Calculated properties

Formula & Space group & Case & Functional & Remark & Result \\
\hline
melt-quenched amorphous InGaZnO₄ (quench rate 270 K/ps) & - & O atom (bonded to 2 In, 1 Ga and 1 Zn; 2.72 Å from the defect) at two interstitial H from a split H2 (charge 0; as one H on metal and a hydroxyl; the metals nearest to either H are Zn at 1.7 Å, In at 2.1 Å, Zn at 2.5 Å, Zn at 2.5 Å and In at 2.7 Å) & LAK on r2SCAN geometries & such values missed their lab check; a learned potential made the glass & ¹⁷O quadrupolar coupling constant C_Q -1.54 MHz \\
extra H₂O molecule, whole or dissociated into two OH groups, in amorphous Ga-Zn oxide (Ga:Zn = 1:2) & - & at a site beside a void where it rests at charge 0 as two hydroxyls, with O bonded to Zn at 1.98 Å, Zn at 2.00 Å, Zn at 2.11 Å, and O bonded to Zn at 1.89 Å, Zn at 1.94 Å, Zn at 2.22 Å & r²SCAN & a learned potential made the glass; not checked against measurements, and a related check on crystals missed; one site in one model & total energy of the two-hydroxyl configuration minus that of the molecular configuration -0.72 eV \\
Ir(hfac)(CO)2 adsorbed on Ir(211) precovered with 2.2 B per nm² & - & 1.82 nm² cell, hfac: hexafluoroacetylacetonate & rev-vdW-DF2 & this method missed its lab check on clean surfaces; an adsorbed state may be short-lived; it binds differently on the clean surface & coverage-induced change in adsorption energy from the clean surface (positive if weaker) 0.86 eV \\
α-cristobalite SiO₂(101) surface with 4.9 single silanol groups per nm² & - & gain peak (mostly the Si-O stretch of O bonded to Al and Si) in the infrared difference spectrum (after less before, reacting groups only, field normal to the surface, 20 cm-1 line width) of the step O-SiMe3* + AlCl3 → O-AlCl2* + SiMe3Cl (earlier: SiMe3(NMe2) binds at O-H and loses NMe2 as HNMe2), 1.6 nm² supercell & r2SCAN+rVV10 & such values missed their lab check in r2SCAN+rVV10; the product may have lower forms & harmonic wavenumber 1127 1/cm \\
amorphous oxide with a metal composition of In:Ga:Zn = 4:1:1 & - & O atom (neighbours In at 2.02 Å (which has 5 O), In at 2.03 Å (6 O), Zn at 2.09 Å (5 O); 3.99 Å from the defect) at an O vacancy (charge +2; the missing O was bonded to 4 In; nearest metals In at 2.0 Å, In at 2.6 Å, In at 2.6 Å, In at 2.7 Å and In at 3.6 Å), broadening of 1 eV, energy axis shifted so the ZnO peak matches experiment & LAK with a full core hole on r2SCAN geometries & such values missed their lab check; a learned potential made the glass; includes a lasting rearrangement of the glass & E_onset (O K-edge, σ = 0.25 Mb) 531.18 eV; normalized first moment of the O K-edge XAS spectrum over 528–548 eV 538.42 eV; position of the 1st of 4 absorption peaks at the O K edge 533.4 eV; hν at the 2nd of 4 O K-edge absorption maxima 536.7 eV; hν at O K-edge XAS peak 3 of 4 539.2 eV; O K-edge XANES peak energy (peak 4 of 4) 544.9 eV \\
NTi & Fm3̄m & (7 11 9) facet, Ti-terminated (111) terraces with unreconstructed steps, runner-up edge termination in PBEsol at μ halfway between the pure-element limits, least-coordinated atom Ti with 2 neighbours, stoichiometric & RPBE on rescaled PBEsol geometries & not checked against measurements & work function 3.96 eV \\
Si(110) with a full monolayer of H, one bound to each top Si atom & - & O atom (in HO4Ru; bonded to Ru, and to Si of the surface; O-Ru 2.05 Å, O-surface Si 1.61 Å; one of 2 alike) of reacted RuO4 (split into HO3Ru (with H from the slab, on Si) and O (on Si)), θ = 0.80 nm⁻² & r2SCAN ΔSCF on r2SCAN+rVV10 geometries & not checked against measurements; other products may be lower & chemical shift ΔE_b of the oxygen 1s binding energy relative to oxygen bonded to ruthenium in RuO₄ vapour -5.31 eV; initial-state contribution to the O 1s core-level shift relative to O bonded to Ru in gas-phase RuO₄ -3.26 eV; core-hole screening part of the O 1s CLS relative to O bonded to Ru in an isolated RuO₄ molecule -2.05 eV \\
amorphous Zn2SiO4 & - & reaction Zn-O + HF → Zn-F + H-O of one molecule with one Zn-O bond, lowest found in a search over such bonds & rev-vdW-DF2 on r2SCAN+rVV10 geometries & the same calculation in r2SCAN+rVV10 missed its lab check on reaction energies; a learned potential made the glass; the search is unsure in glasses with a metal; the attacked bond doesn't fully break & ΔE_rxn (vs. free molecule + empty glass, negative = favourable) -1.45 eV \\
Mo & Im3̄m & random substitution of molybdenum by titanium, 12.0 for every 100 atomic sites of the perfect crystal & GGA-PBEsol & - & atomic RMSD from ideal lattice sites 0.02 angstrom; ε_max, largest principal strain against the volume-matched perfect crystal, in any cell, ±2 pp 0.1 % \\
amorphous In-Ga-Zn oxide (In:Ga:Zn = 2:1:3) & - & O atom (bonded to 1 In and 2 Zn; 2.86 Å from the defect) at an O vacancy (charge 0; the missing O was bonded to 1 In, 1 Ga and 2 Zn; nearest metals Zn at 1.6 Å, Zn at 1.6 Å, In at 2.0 Å, Ga at 2.3 Å and Zn at 3.3 Å) & LAK on r2SCAN geometries & such values missed their lab check; a learned potential made the glass & ¹⁷O quadrupolar coupling constant C_Q 3.81 MHz \\
ordered GeSe₀.₂₅S₀.₇₅ & P1̄ & tin incorporated on the germanium sublattice, ordered alloy, site 2i (3 × S, avg. 2.44 Å), optimal growth for this defect, Δμ(Sn) = -0.47 eV, Δμ(Ge) = 0 eV vs. pure elements & r2SCAN+rVV10 with HSE06 band edges & not checked against measurements & formation energy in the 0 charge state with the Fermi level at the valence band maximum -0.01 eV; formation energy (E_F = E_g/2) -0.01 eV \\
the gas-phase dissociative electron attachment e⁻ + SnMe2(NMe2) → SnMe(NMe2) + CH3⁻ & - & - & CCSD(T)//ωB97X-D3(BJ) & not checked against measurements & thermochemical onset at 0 K 1.11 eV \\
three-coordinate Ge site (all three neighbors Si) close to the interface in SiO₂-covered unstrained Si₀.₇₅Ge₀.₂₅(001) & - & 0.5 Å into the Si0.75Ge0.25 from interface 2, total charge 0, reaction: Ge• + HF → Ge-F + H & r²SCAN & one path at one site in one model; the released atom ends up bonded, not free; the products have a lower arrangement; not checked against measurements & ΔE_FS vs. DB⁰ + HF(g) -0.18 eV \\
amorphous oxide with a metal composition of In:Ga:Zn = 1:1:4 & - & Zn atom (bonded to 4 O; 3.78 Å from the defect) at an O vacancy holding one H (charge +1; as H on metal; the missing O was bonded to 1 In and 3 Zn; nearest metals Zn at 1.8 Å, Zn at 1.8 Å, Zn at 2.0 Å, In at 2.4 Å and Ga at 3.6 Å) & LAK on r2SCAN geometries & such values missed their lab check; a learned potential made the glass & ⁶⁷Zn quadrupolar coupling constant C_Q -22.6 MHz \\
F-43m AlP containing 3.8×10²⁰ cm⁻³ of C_P defects (1.56% of P sites) & - & periodic neutral impurities, r2SCAN lattice of the undoped host, spin-orbit coupling neglected & r²SCAN & the same calculation in HSE06 missed its lab check & calculated band gap change of the undoped host at the same hole concentration in a jellium background 0.013 eV; optical effective mass for the same hole doping modelled by a uniform neutralising background instead of dopants 0.628 mₑ; unscreened intraband plasma energy ħω_p of the undoped host cell charged with an equal number of holes in jellium 0.913 eV \\
4H-CSi & - & arsenic incorporated on the silicon sublattice neighboring titanium incorporated on the silicon sublattice, 4H polytype, charge 0, spin 1/2, on the hexagonal site of Si and the quasi-cubic site of Si, about Cs symmetry, nucleus: Ti with 4 C at 2.01 to 2.13 Å, part of the defect and with the most spin & DD-PBE0 on HSE06 geometries & transition-metal guests' couplings missed their lab check; the orbital term is left out, and may be large & axial component of the ⁴⁷Ti hyperfine tensor, (A∥ − a_iso)/2 11.7 MHz \\
amorphous oxide with a metal composition of In:Ga:Zn = 1:4:1 & - & In atom (bonded to 5 O; 3.30 Å from the defect) at an O vacancy holding two H (charge 0; as two H on metals; the missing O was bonded to 1 In, 1 Ga and 2 Zn; nearest metals Zn at 1.9 Å, Zn at 2.0 Å, In at 2.2 Å, Ga at 2.3 Å and Ga at 3.6 Å) & LAK on r2SCAN geometries & such values missed their lab check, which had only other elements; a learned potential made the glass; includes a lasting rearrangement of the glass & nuclear quadrupole interaction constant C_Q(¹¹⁵In) -142 MHz \\
amorphous InGaO_x (In/Ga = 3/1) & - & Ga atom (bonded to 4 O; 3.64 Å from the defect) at an O vacancy (charge +2; the missing O was bonded to 3 In and 1 Ga; nearest metals In at 1.9 Å, In at 2.2 Å, Ga at 2.4 Å, In at 2.6 Å and In at 3.3 Å) & HSE06 on r2SCAN geometries & such values missed their lab check; a learned potential made the glass & C_Q(⁷¹Ga) 27.3 MHz \\
ALD surface step H₂* + F* → HF* + H* on Ru(0001) with 11.8 nm⁻² of preadsorbed F & - & 1.02 nm² surface supercell & optB88-vdW//rev-vdW-DF2 & not checked against measurements; an adsorbed state may be short-lived & ΔE_rxn (species adsorbed separately) -1.06 eV \\
gaseous ReH2 & - & name: rhenium dihydride & binary-encounter-Bethe (BEB) theory on G0W0 levels//ωB97X-D3(BJ) & not checked against measurements; a ground state's spin is unsure & total electron-impact ionization cross section Q_ion(10 eV) 0.127 Å²; total electron-impact ionization cross section Q_ion(12 eV) 0.765 Å²; total electron-impact ionization cross section Q_ion(15 eV) 2.16 Å²; total electron-impact ionization cross section Q_ion(20 eV) 4.04 Å²; total electron-impact ionization cross section Q_ion(30 eV) 6.07 Å²; total electron-impact ionization cross section Q_ion(50 eV) 7.22 Å² \\
amorphous oxide with a metal composition of In:Ga:Zn = 3:2:1 & - & Ga atom (bonded to 4 O at 1.83 to 1.89 Å), non-defective cell, melt-quench realization 3 & LAK on r2SCAN geometries & such values missed their lab check; a learned potential made the glass & C_Q(⁷¹Ga) -16.9 MHz \\
hexagonal wurtzite ZnO(0001) hydroxylated to 5.6 bridging OH per nm² & - & etch step *Zn + *OH + HCl(g) + H2O(g) → *Zn-Cl + H2O(g) + H2O(g) (HCl turning OH into H2O, with H2O as the proton's relay), 1.08 nm² supercell & r2SCAN+rVV10 & not checked against measurements; other bonds change too; the polar slab has an unscreened field & reaction energy before product desorption (relative to isolated reactants) -3.56 eV \\
Na interstitial in a-TiN & - & relaxed from the largest voids, site-averaged & RPBE on r2SCAN geometries & the same calculation in r2SCAN missed its lab check; a learned potential made the glass; the glass settled further at some sites; an estimate, as the glass settled further at some sites; single hops understate the barrier to diffusion & saddle-point solution energy of the lowest-barrier hop vs. bulk Na 3.06 eV \\
amorphous InZnO_x (In/Zn = 1/5) & - & O atom (bonded to 4 Zn; 3.10 Å from the defect) at an O vacancy (charge 0; the missing O was bonded to 4 Zn; nearest metals Zn at 1.6 Å, Zn at 1.7 Å, Zn at 1.8 Å, Zn at 2.5 Å and In at 3.0 Å) & HSE06 on r2SCAN geometries & such values missed their lab check; a learned potential made the glass; it may ionize in a larger cell & ¹⁷O quadrupolar coupling constant C_Q 3.72 MHz \\